HSE06 run on Na2Li2Zn2SeS3 in Cm finished: enthalpy of formation = -1.17 eV atom⁻¹
PET-MAD-S 1.6 (machine-learned potential) run on ZrSi5C4Ge2 in P3m1 finished: enthalpy of formation = 0.13 eV atom⁻¹
r2SCAN+D3(BJ)-ATM run on Al6 Ta1 Ti4 W1 in C2/m finished: enthalpy of formation = -0.36 eV atom⁻¹
SevenNet-0 (machine-learned potential) run on O9 Sc4 Sr3 in R-3m finished: enthalpy of formation = -3.27 eV atom⁻¹